Compound	System	Functional	Remark	Layer-layer binding energy per vdW interface [meV/Å²]
4-layer stack of BN in Ab Bc Ab Bc stacking	stacking sequence read from the bottom up, capital letters denote anions	r2SCAN+rVV10	not checked against measurements	21.26